DFT results

Within rigid-ion Morse (force field), Ba2O4Sn (space group Fddd, no. 70) is found to have a bulk modulus K of 47 GPa.

Within PBEsol+D3(BJ), BaPbF6 (space group R-3) (remark: doubtful: it includes the strain energy of another functional's geometry) is found to have a formation energy per atom of -2.75 eV/atom.

Cl4CsInK2 (space group P2/m, no. 10) was studied in hybrid DFT (HSE06) (remark: without LO-TO splitting), where its maximum zone-center phonon frequency (no LO-TO splitting) equals 150 cm^-1.

chalcopyrite BCuSe2 ((100) plane strained biaxially by -4.5%) was studied in hybrid DFT (HSE06), where its theoretical band-gap energy equals 2.05 eV.

NbCu3 (space group P4/nmm) was studied in PET-OMat-S (machine-learned potential), where its atomic volume equals 13.5 Å^3/atom.

MoCuAl4 (space group R-3m) was studied in DFT (PBEsol), where its (ρλ)_ab equals 15.78 10⁻¹⁶ Ω m², its ρ0 × λ (∥ c) equals 14.64 10⁻¹⁶ Ω m², its Voigt-Reuss-Hill Poisson ratio ν_VRH equals 0.381, its longitudinal acoustic velocity (polycrystalline average) equals 5.740 km s⁻¹, its transverse elastic wave velocity in the polycrystal equals 2.517 km s⁻¹ and its θD from the mean sound velocity equals 331.6 K.

Within EAM (force field), FePt2Ni (space group P4/mmm) is found to have a lowest optical phonon frequency at Γ (imaginary shown as negative) of 101.5 cm^-1.

ordered Hf0.5Zr0.5Br2.5Cl0.5 (space group Cm, no. 8) was studied in r2SCAN+D3(BJ), where its atomic volume equals 30.2 Å^3/atom.